First-principles data

trigonal Cd3SSe5Sn3 (P3m1) was studied in PET-OMat-S (machine-learned potential), where its formation energy equals -0.4 eV/atom. cubic Cu3LuO12V4 (Im-3) was studied in r2SCAN, where its formation energy equals -2.3 eV/atom.